compound & space group & theory & theoretical minimum direct band gap [eV] \\
\hline
Gd1 O3 Sc1 & #62 & HSEsol & 6.21 \\